Simulation summary

| Crystal | Space group | Case | Functional | Strain energy [meV/atom] | Shear stress component [GPa] |
|---|---|---|---|---|---|
| SnGeS4 | P-3m1, trigonal | shear strain of +2.25% between the [11-20] and [0001] directions | rev-vdW-DF2 | 0.336 | 0.227 |